monoclinic SrMn5Cl12 in C2/m by r2SCAN+U+rVV10 => energy above the convex hull 36 meV atom⁻¹, density ρ 3.02 g/cm^3